formula & symmetry & case & theory & remark & result \\
\hline
FeCoNi$_{3}$Pt$_{3}$ & C2/m & - & rVV10 & doubtful: it includes the strain energy of another functional's geometry & excess enthalpy over a mechanical mixture of Fm-3m FeCoPt$_{6}$ and Fm-3m FeCoNi$_{6}$ -24.42 meV atom⁻¹ \\
La$_{6}$GeTe$_{5}$ & C2/m & Cl on the Te site (site 3 of 3), substitution level 1/15 & DFT (PBEsol) & - & density of states within about 0.4 eV of the Fermi energy 0.587 states/eV per atom \\
UAgCu$_{4}$ & F-43m & In on the Ag site, doped with 25% indium & DFT (PBEsol) & not the ground state & cell parameter a 7.073 angstrom; average of the 16 shortest interatomic distances from the doping site 2.986 angstrom; volumetric strain based on volume per atom 1.690 % \\
Sr$_{3}$In$_{2}$P$_{4}$ & Pnnm & (001) facet, d$_{slab}$ = 4.3 Å & DFT (PBEsol) & - & ionisation energy 3.79 eV \\
KAu2AsSe4 & I222 & - & DFT (PBEsol) & - & E$_{onset}$ (α = 10 μm⁻¹) 1.453 eV; reflectance at 589 nm 34.49 %; n at 589 nm 3.311; extinction coefficient k at 589 nm 1.277; n at 193 nm 1.814; extinction coefficient k at 193 nm 1.638 \\
Ge & P43212 & Se substituting for Ge (site 1 of 2), 1 in 48 & r2SCAN meta-GGA & - & cell parameter a 5.964 angstrom; c lattice constant 7.142 angstrom; average of the 4 shortest interatomic distances from the doping site 2.631 angstrom; volumetric strain based on volume per atom 0.899 % \\
Mg$_{2}$TiSiN$_{4}$ & Pmn2$_{1}$ & neutral Si vacancy, pure-element reservoirs, 32-atom supercell & HSE06 hybrid DFT & doubtful: it includes the strain energy of another functional's geometry & energy of formation 12.07 eV \\
CaZrV2O8 & I-4m2 & (100) surface, 10.5 Å film & r2SCAN meta-GGA & - & surface energy σ 0.55 J/m^2 \\
L12 TaCo$_{3}$ & Pm-3m & Hf on the Ta site, substitution level 1/8 & r²SCAN+SOC & - & substitution energy 0.12 eV \\
hexagonal perovskite Ba$_{5}$Ta$_{4}$O$_{15}$ & - & Mn on the Ta site (3-fold site), substitution level 1/4 & PBEsol+SOC & - & total magnetization of the cell 2.002 Bohr magnetons; largest local spin magnetic moment μ$_{spin}$ 1.723 Bohr magnetons; max. abs. orbital moment on a single atom 0.025 Bohr magnetons \\
NbCo$_{2}$Te$_{3}$ & P2$_{1}$/m & neutral native Co interstitial, pure-element reservoirs, 24-atom supercell & MACE-MPA-0 (machine-learned potential) & doubtful: it includes the strain energy of another functional's geometry & energy of formation 0.68 eV \\
ordered FrNa$_{0.5}$Li$_{1.5}$P & Pm & - & DFT (PBEsol) & - & cell volume per atom 26.7 Å^3/atom \\
ordered Mg$_{0.4}$Zn$_{0.6}$S$_{0.2}$Se$_{0.8}$ & Imm2 & (100) facet, d$_{slab}$ = 8.0 Å & r²SCAN+D3(BJ) & doubtful: it includes the strain energy of another functional's geometry & surface energy σ 0.59 J/m^2 \\
Sc$_{2}$NiAg & P4/mmm & (110) facet, d$_{slab}$ = 4.5 Å & r2SCAN meta-GGA & - & electron work function 3.28 eV \\
Ti2Co7 & - & (001) film, about 12 Å thick, with Cu for the outermost Co & DFT (PBEsol) & - & mean NN distance 2.363 angstrom; vertical distance between the top and bottom atoms 9.991 angstrom; first-neighbor distance from a substitutional site to the film's host atoms 2.466 angstrom \\
Ta$_{6}$NbN$_{7}$ & Pm & Ti on the Ta site (site 2 of 3), substitution level 1/12 & DFT (PBEsol) & - & substitution energy -0.55 eV \\